Q: What does r²SCAN shifted to the HSE06 gap give for SrTiSi2O7 (Cmcm)?
A: The direct absorption onset at α = 1 μm⁻¹ is 6.01 eV, the theoretical absorption onset energy minus bandgap is 0.26 eV, the direct absorption onset at α = 10 μm⁻¹ is 6.44 eV, the 589 nm absorption coefficient due to k-conserving transitions is 0.00 per μm and the η_max of an ideal 0.5 μm thick solar cell (direct transitions only) is 0.0 %.

Q: What does r²SCAN+U shifted to the HSE06 gap give for monoclinic RbCrP2O7 (No. 14)?
A: The direct absorption onset at α = 1 μm⁻¹ is 5.07 eV, the theoretical absorption onset energy minus bandgap is 0.04 eV, the direct absorption onset at α = 10 μm⁻¹ is 6.29 eV, the 589 nm absorption coefficient due to k-conserving transitions is 0.00 per μm and the η_max of an ideal 0.5 μm thick solar cell (direct transitions only) is 0.0 %.

Task: estimate the r²SCAN shifted to the HSE06 gap result for monoclinic Sr2MoO5 (No. 12).
Answer: direct absorption onset at α = 1 μm⁻¹ 3.85 eV, theoretical absorption onset energy minus bandgap 0.14 eV, direct absorption onset at α = 10 μm⁻¹ 4.35 eV, 589 nm absorption coefficient due to k-conserving transitions 0.00 per μm and η_max of an ideal 0.5 μm thick solar cell (direct transitions only) 0.2 %

Task: estimate the r²SCAN shifted to the HSE06 gap result for triclinic KCrO3F (potassium fluorochromate) (No. 1).
Answer: direct absorption onset at α = 1 μm⁻¹ 4.32 eV, theoretical absorption onset energy minus bandgap 0.03 eV, direct absorption onset at α = 10 μm⁻¹ 4.42 eV, 589 nm absorption coefficient due to k-conserving transitions 0.00 per μm and η_max of an ideal 0.5 μm thick solar cell (direct transitions only) 0.0 %